Computed values

tetragonal ZnLiPO₄ in I4̄, +1% uniaxial strain parallel to [100] by MGGAC → calculated lowest direct band-gap energy E_dir 6.185 eV
orthorhombic BeSiN2 in Pna21, at 10 GPa by r2SCAN+D3(BJ)-ATM → average ε_∞ 4.246, polarization-averaged long-wavelength refractive index 2.061
monoclinic Sn₃Ca₂O₈ in C2/m, -2% uniaxial strain parallel to [010] by HSE06+BSE → index of refraction n at a wavelength of 589 nm accounting for electron-hole attraction 1.939
cubic InCoMn₂ in F4̄3m by CHGNet 0.3.0 (machine-learned potential) (remark: not the ground state; without LO-TO splitting) → highest phonon wavenumber at q = 0 (without LO–TO splitting) 193 cm-1
tetragonal ordered AuBr₀.₅I₀.₅ in P4̄2₁m, at 1 gigapascals by r2SCAN+D3(BJ) → minimum optical phonon frequency ω_min at the Γ point (imaginary modes negative) 22.61 cm-1
tetragonal ScAgS₂ in I4̄2d by DFT-PBEsol → conduction-band effective mass 0.84 m0
orthorhombic AlGaBN₃ in Imm2 by DFT-r2SCAN → E_form -0.90 eV atom⁻¹
rhombohedral AuScF₆ in R3̄ by DFT-r2SCAN → mean density of states in a window of roughly ±0.2 eV centred on E_F 1.092 states/eV per atom
monoclinic WPd₃S₃Se₂ in Cm by DFT-HSE06 → V/N 18.9 Å3/atom
rhombohedral AlGa₄P₃As₂ in R3m by GFN1-xTB (tight binding) → elastic stiffness coefficient c44 30.91 GPa, VRH Poisson's ratio 0.271, empirically estimated Vickers hardness 5.293 GPa, speed of sound (longitudinal, polycrystalline) 5.266 km s⁻¹, S-wave velocity of the polycrystalline material 2.954 km s⁻¹, Debye temperature (elastic) 345.8 K
RbNaBe2P2 in P4mm by DFT-r2SCAN (remark: doubtful) → static dielectric constant 11.2
trigonal CuNb₂CS₂ in P3m1, at 7.5 gigapascals by PBEsol+DMFT → max. long-lived d moment (PM state) 0.056 Bohr magnetons, max. d-shell μ_inst 1.673 Bohr magnetons, quasiparticle mass enhancement 1.059